Computed values

crystal	system	functional	remark	result	measured
CoSi(100) [P2₁3]/InGaAs₂(100) [P4̄m2] [zincblende (110)]	-	r2SCAN+rVV10	this method failed a lab check: work of separation	work of separation W_sep 1.44 J m⁻²	-
NbB₂(101̄1) [P6/mmm]/Ta₂Ni(110) [I4/mcm]	-	r2SCAN+rVV10	-	work of separation W_sep 4.76 J m⁻²; shortest distance across the interface 2.23 Å; contact potential difference Φ(NbB₂) − Φ(Ta₂Ni) 0.45 eV	-
R-3m PdCoO2(01-12) on F-43m GaN(110)	-	r2SCAN+rVV10	this method failed a lab check: work of separation	work of separation W_sep 1.69 J m⁻²	-
1L-GaTe in contact with TiN(110)	-	r2SCAN+rVV10 with HSE06 band edges	this method failed a lab check: a barrier's change between two contacts, against spectra	n-type Schottky barrier height 0.426 eV; p-type Schottky barrier height 1.697 eV	-
amorphous Si0.6Sc0.4O1.8 on Si	-	dielectric-dependent PBE0	a learned potential made the glass; this method failed its lab check	calculated electronic band gap of the insulating layer 7.853 eV	-
HfGeO₄(112) [I4₁/a]/KTbS₂(0001) [R3̄m]	-	r2SCAN+rVV10 with HSE06 band edges	4f levels left out	ΔE_v (HfGeO₄ relative to KTbS₂) -3.20 eV; ΔE_c (HfGeO₄ relative to KTbS₂) -0.09 eV	-
crystalline Ti3Pt on amorphous ZrO2 with 4.5 O/nm² between them	-	r2SCAN with HSE06 band edges	a learned potential made the glass; doubtful	p-type Schottky barrier height 4.263 eV	-
interface between Cu(001) and layered boron nitride-type BN(0001)	-	r2SCAN+rVV10	this method failed its lab check	work of separation W_sep 0.46 J m⁻²; W_adh (upper limit 2 × metal surface energy) 0.46 J m⁻²; Young's contact angle 141 deg	Cu on BN (cubic): work of adhesion = 0.127 J/m² (polycrystal, liquid metal, high pressure high temperature contact, from solidified droplets, wetting angle)
Ba3Ga on amorphous HfO2	-	r2SCAN with HSE06 band edges	a learned potential made the glass; doubtful	p-type Schottky barrier height 4.609 eV	-
Cmmm Nb5B6(010) on P63mc MgTe(10-10)	-	r2SCAN+rVV10 with HSE06 band edges	this method failed a lab check: a barrier's change between two metals on one substrate	n-type Schottky barrier height 1.41 eV; p-type Schottky barrier height 1.71 eV	-
Ta₂Si(211) [I4/mcm]/ZnTe(100) [F4̄3m]	-	r2SCAN+rVV10	this method failed a lab check: work of separation	work of separation W_sep 1.79 J m⁻²	-
Ag₃Ti deposited on amorphous HfO₂	-	r2SCAN	a learned potential made the glass	vacuum WF of the gate electrode with the dielectric removed 3.822 eV; unrelaxed work of separation 1.631 J m⁻²	-
interface between Ag(111) and LiNbO₃(112̄0)	-	r2SCAN+rVV10 with HSE06 band edges	-	n-type Schottky barrier height 0.83 eV	-
Mo0.25W0.75Se2 on HfNCl	-	r2SCAN+rVV10 with HSE06 band edges	this method failed a lab check: barrier for holes	ΔE_v (HfNCl relative to Mo₀.₂₅W₀.₇₅Se₂) -2.135 eV	-
interface between Sr(001) and graphite-type C(0001)	-	r2SCAN+rVV10	this method failed its lab check	work of separation W_sep 0.77 J m⁻²; W_adh (upper limit 2 × metal surface energy) 0.77 J m⁻²; Young's contact angle 34 deg	-
YNiBi(110) [F4̄3m] covered by MgPd(110) [Pm3̄m]	-	r2SCAN+rVV10 with HSE06 band edges	this method failed a lab check: a barrier's change between two metals on one substrate	n-type Schottky barrier height 0.13 eV; p-type Schottky barrier height 0.09 eV	-
junction between Hg₀.₆₂₅Zn₀.₃₇₅S₀.₃₁₂₅Se₀.₆₈₇₅ and Hg₀.₄₃₇₅Mg₀.₅₆₂₅S₀.₉₃₇₅Se₀.₀₆₂₅, pseudomorphic on InP(001)	-	HSE06 + spin-orbit coupling	-	ΔE_c (Hg₀.₄₃₇₅Mg₀.₅₆₂₅S₀.₉₃₇₅Se₀.₀₆₂₅ relative to Hg₀.₆₂₅Zn₀.₃₇₅S₀.₃₁₂₅Se₀.₆₈₇₅) 0.716 eV; ΔE_v (Hg₀.₆₂₅Zn₀.₃₇₅S₀.₃₁₂₅Se₀.₆₈₇₅ relative to Hg₀.₄₃₇₅Mg₀.₅₆₂₅S₀.₉₃₇₅Se₀.₀₆₂₅) 0.642 eV; calculated band gap of Hg₀.₆₂₅Zn₀.₃₇₅S₀.₃₁₂₅Se₀.₆₈₇₅ 0.723 eV; calculated band gap of Hg₀.₄₃₇₅Mg₀.₅₆₂₅S₀.₉₃₇₅Se₀.₀₆₂₅ 2.081 eV	-
GaN–amorphous Hf₀.₈Al₀.₂O₁.₉ interface	-	dielectric-dependent PBE0	a learned potential made the glass	calculated electronic band gap of the insulating layer 6.390 eV	-
TiAl(110) [P4/mmm]/AlP(110) [F4̄3m]	-	r2SCAN+rVV10	-	shortest distance across the interface 2.42 Å; interface dipole (ID) -0.37 eV	-
P63/mcm Hf5Si3(10-10) on Ia-3 Y2O3(110)	-	r2SCAN+rVV10	-	shortest distance across the interface 2.07 Å; interface dipole (ID) 3.02 eV	-
Pm-3m ScAl3(110) on Pnma YScO3(001)	-	r2SCAN+rVV10 with HSE06 band edges	this method failed a lab check: a barrier's change between two metals on one substrate	n-type Schottky barrier height 3.07 eV; p-type Schottky barrier height 3.23 eV	-
junction between KNbO₃ and KTaO₃, pseudomorphic on BaGeO₃(001)	-	a dielectric-dependent hybrid + spin-orbit coupling	-	ΔE_v (KNbO₃ relative to KTaO₃) 0.205 eV; calculated band gap of KNbO₃ 2.968 eV; calculated band gap of KTaO₃ 3.846 eV	-
type-A CoSi₂ contact on Si(111), CoSi₂(111)∥Si(111), with Ga dopant atoms on interfacial Si sites	areal density 0.65 × 10¹⁴ cm⁻²	r2SCAN	the contact is strongly strained; an idealized interface; this method failed its lab check	segregation energy relative to bulk silicon -0.68 eV; ΔE_seg (CoSi₂ bulk → interface) -0.68 eV	-
interface between Au(111) and β-silicon nitride-type Si₃N₄(0001)	-	r2SCAN+rVV10	this method failed its lab check	work of separation W_sep 0.94 J m⁻²; W_adh (upper limit 2 × metal surface energy) 0.94 J m⁻²; Young's contact angle 103 deg	-